Computed values

Formula & System & Theory & Remark & Result \\
\hline
amorphous In-Ga oxide (In:Ga = 2:1) & O atom (bonded to 3 In; 2.76 Å from the defect) (the lower in shift of 2 such) at an O vacancy holding one H (charge +1; as H on metal; the missing O was bonded to 2 In and 1 Ga; nearest metals Ga at 1.9 Å, In at 2.1 Å, In at 2.2 Å, In at 3.4 Å and In at 3.6 Å) & r2SCAN & not checked against measurements; a learned potential made the glass; without the cell's charged background, about 0.2 eV higher per unit of positive charge; with the core hole its sign may differ & initial-state O 1s binding-energy shift (relative to its element's mean in the defect-free film) -0.11 eV; initial-state O 1s binding-energy shift (relative to the same atom without the defect) 0.16 eV \\
individual Pt atom on the (100) surface of Ta & - & r2SCAN+rVV10 & - & energy change on exchange with a surface atom 1.576 eV \\
outward diffusive transport of O at the mixed Co–Si termination of CoSi$_2$(110) & O coverage 9.9 nm⁻² (8 per cell), least strongly bound atom, lowest-energy site at depth 2.15–4.3 Å → lowest-energy subsurface site at depth ≤ 2.15 Å, others stay on the surface & RPBE + harmonic transition-state theory on rescaled rev-vdW-DF2 geometries and vibrations & not checked against measurements & log10 of the rate constant in s⁻¹ (200 °C) 5.9; log10 of the rate constant in s⁻¹ (300 °C) 7.2; log10 of the rate constant in s⁻¹ (400 °C) 8.0 \\
the gas-phase protolysis SnCl3I + HI → SnCl2I2 + HCl & - & CCSD(T)//ωB97X-D3(BJ) & the same calculation in ωB97M-V missed its lab check on activation energies; its basis overbinds saddles with such heavy atoms, so the barrier is probably too low & activation enthalpy at 298 K (from separated reactants, singlet path) 75.3 kJ/mol \\